Crystal & Space group & Case & Theory & Change of net moment without 4f moments [μB] \\
\hline
Dy(SeO$_3$)Cl & Pnma & neutral vacant selenium site (Va$_{Se}$), Se-rich limit & r²SCAN & 0.0 \\